r²SCAN+rVV10 gives a sheet of BiSb3Se4Te2 (Cm) (1 layer) an electron affinity of 4.66 eV.
LDA gives the (010) ordered Mg₀.₅Cd₀.₅Se surface (Cm, #8) (6.4 Å film) an electron affinity of 3.97 eV.
HSEsol predicts that the (110) Nb₃W₄Mo surface (P4mm, #99) (11.2 Å film) has a work function of 4.78 eV.
r2SCAN predicts that an Oᵢ⁰ center in SrCu₂B₂O₆ (I4/mcm, #140) (44-atom cell) (remark: not the ground state; doubtful: the moment doesn't fit the electron count, so bands are partly filled on this k-mesh) has a net spin moment of the cell of 7.5 μB and a largest spin moment on one atom of 0.888 μB.
optB88-vdW gives Zr₂Ta₂MoC₅ (C2/m, #12) a density of states within about 0.4 eV of the Fermi level of 0.294 states/eV per atom.
HSE06 gives a neutral O vacancy (2-fold site) in RbNaTa2O6 (P4/mmm) (30-atom cell) (remark: doubtful) a net spin moment of the cell of 0.500 μB and a largest spin moment on one atom of 0.087 μB.
HSE06 gives the (100) CeCu₂Si₂ surface (I4/mmm, #139) (8.1 Å film) (remark: doubtful: the average over energy may be far from the value at the Fermi level itself, and can even change the other way) a density of states within about 0.2 eV of the Fermi level of 0.572 states/eV per atom.
HSE06 predicts that B substituting for Al in MgAl2O4 (Cmcm) (1 in 12) has a calculated widest gap near the Fermi level of 6.610 eV and a calculated gap between filled and empty levels of 6.610 eV.
TM gives a Pb_Cd center in CdSe (Fm3̄m, #225) (1 in 16) (remark: doubtful: it includes the strain energy of another functional's geometry) a substitution energy of -0.13 eV.
PBEsol predicts that NaAlPH (Cmc2₁, #36) has a volume of 17.2 Å³/atom.
GFN1-xTB (tight binding) gives an As_Ge center (site 2 of 5) in Si₆CGe₅ (Pm, #6) (1 in 20) a density of states within about 0.4 eV of the Fermi level of 0.098 states/eV per atom.
r2SCAN gives an Au_V center in V₂GaC (P6₃/mmc, #194) (1 in 16) a substitution energy of 3.71 eV.